compound	space group	system	theory	remark	result
Ga3BN2P2	P-4m2	-	DFT-r2SCAN	-	electron band mass 0.19 m₀
Ti6IrBi	Pm-3	-	DFT (LDA)	doubtful: it includes the strain energy of another functional's geometry	ΔH_f -0.38 eV/atom
ZnBeTeSe	P1	-	DFT-r2SCAN	-	mass density 5.133 g cm⁻³; nearest-neighbor distance averaged over all atoms 2.372 Å; unit cell dimension a 6.923 Å; b 6.923 Å; c 6.952 Å; mean nearest-neighbour (NN) distance of tellurium for a coordination number of 4 2.538 Å
Al2In2N3As	Pm	biaxially strained by -2% in the (001) plane	DFT-HSE06	-	near-Fermi-level density of states (DOS, window half-width ≈ 0.2 eV) 0.084 states/eV per atom; ΔE vs. the undeformed cell 8.290 meV per atom; direction-averaged in-plane stress σ_ip (positive for tension) -4.534 GPa
Y5AsSb4	I4/mmm	-	MACE-MPA-0 (machine-learned potential)	-	Hill shear modulus 37.55 GPa; Hill-averaged Young's modulus 93.34 GPa; stiffness matrix element C11 107.5 GPa; stiffness matrix element C12 53.38 GPa; stiffness matrix element C13 20.13 GPa; stiffness matrix element C33 142.8 GPa
AuScS2	P3m1	-	PET-MAD-S 1.6 (machine-learned potential)	-	volume per atom 20.6 A^3/atom
Sr2MnCdO2Se2	Cm	-	DFT-r2SCAN	-	highest Gamma-point phonon wavenumber of the calculated cell 596.0 1/cm; largest atomic spin magnetic moment 3.900 μ_B
AgF3	P6322	using the CuF3 cell parameters	DFT-HSE06	-	theoretical band gap 0.00 eV
In4PAs2Sb	P-4m2	-	DFT-r2SCAN	without LO-TO splitting	highest phonon wavenumber at q = 0 (without LO–TO splitting) 294 1/cm
ZrTi2HfO8	Imm2	-	DFT-PBEsol	without LO-TO splitting	highest phonon wavenumber at q = 0 (without LO–TO splitting) 796 1/cm
CuAu6	P4/mmm	-	r2SCAN+rVV10	-	ΔH_f 0.07 eV/atom
RuRh3	Pm-3m	using the Rh3Co cell parameters	DFT-PBEsol	without LO-TO splitting	highest phonon wavenumber at q = 0 (without LO–TO splitting) 250 1/cm